Calculated properties

HSE06 run on O interstitial at SiO2/polar Al0.25Ga0.75N interfaces, 0.5 Å into the amorphous SiO2 from interface 2, the N face, (000-1), of Al0.25Ga0.75N against SiO2, bonded to 2 Si at charge 0, bonded to 1 Ga + 1 Si at charge -2 (remark: one site in one model; shallow levels aren't counted; the defect moves or rebonds away from this site; its depth differs with its charge) finished: stable charge with the Fermi level at the VBM of Al0.25Ga0.75N = 0.00 e, stable charge with the Fermi level at the CBM of Al0.25Ga0.75N = -2 e